Simulation summary

## tetragonal Ag8As in I4/mmm, tetragonal, substitutional Pt on the Ag site (Pt_Ag) (next to 11 Ag and 1 As), 1/24 substitution
TM results
density of states within about 0.4 eV of the Fermi energy: 0.307 states/eV per atom

## TaNi2Te3, substitutional Pd on the Ni site (Pd_Ni) (9-fold site) in a sheet, 1/12 substitution
DFT-r2SCAN results
density of states within about 0.4 eV of the Fermi energy: 0.516 states/eV per atom